Simulation summary

According to r2SCAN, for the best-conducting or the mean polarisation, monoclinic sodium barium cadmium arsenide (NaBaCd4As4) (P2/m) (wavelength: 1550, thickness: 10) has an energy of the lowest plasmon for the best-conducting or the mean polarisation of 10.58 eV.
At the DFT-r2SCAN level, cubic sodium platinum hydride (NaPtH3) (Pm-3m) shows a volume of 9.3 Å³/atom.
At the DFT-r2SCAN level, cubic barium hafnium tin oxide (Ba8HfSn7O24) (Pm-3m) shows a mean electron effective mass of 0.27 m_e.
At the DFT-r2SCAN level, hexagonal Ta-Au compound TaAu2 (P6/mmm) shows a density of 18.61 g/cm³, an energy above competing phases of 49 meV/atom, a cohesive energy of 4.94 eV/atom and a states at Fermi level of 0.27 per eV per atom.
At the r2SCAN, from the optical spectrum level, orthorhombic Sr-Au-Cd compound SrAuCd (Pnma) shows a plasma energy of the free electrons of 4.02 eV.
According to DFT-r2SCAN, monoclinic ZnInGeN3 (P2_1) has a volume of 12.7 Å³/atom.
At the DFT-PBEsol level, Rh2BeH2 (I4/mmm) shows a density of 9.17 g/cm³ and a states at Fermi level of 0.33 per eV per atom.
At the DFT-HSE06 level, VO2F (Pna21) shows a computed band gap of 3.52 eV.
According to vdW-DF3-opt2, rhombohedral thallium niobium telluride (TlNbTe2) (R3m) has a volume of 27.4 Å³/atom.
At the DFT-r2SCAN level, trigonal ScMgCuAsP (P3m1) shows a net magnetic moment of 0.00 μB/atom.
According to PBEsol, for the best-conducting or the mean polarisation, cubic PdAsS (P2_13) (wavelength: 633, thickness: 10) has an energy of the lowest plasmon for the best-conducting or the mean polarisation of 20.27 eV.
According to r2SCAN+rVV10, Ba7In2SbN2 (Cmmm) has a net magnetic moment of 0.08 μB/atom.